Calculated properties

With DFT-r2SCAN, we obtain for a neutral nitrogen interstitial defect (N_i) in Sc4Rh3Cu (P4/mmm) (simulation box of 32 atoms) an average DOS within approximately ±0.4 eV of the Fermi level of 0.422 states/eV per atom.
With DFT-PBEsol, we obtain for a neutral Mg vacancy in MgGa3 (Pm-3m) (32-atom cell) (remark: doubtful) an average DOS within approximately ±0.4 eV of the Fermi level of 0.423 states/eV per atom.
With DFT-r2SCAN, we obtain for a niobium substitutional on tungsten (NbW) in HfWC (P31m) (Nb doping level: 16.7%) an average DOS within approximately ±0.4 eV of the Fermi level of 0.480 states/eV per atom.
Calculations on Mg2Al3B10 (P6/mmm) with DFT (LDA) yield an average DOS within approximately ±0.4 eV of the Fermi level of 0.105 states/eV per atom.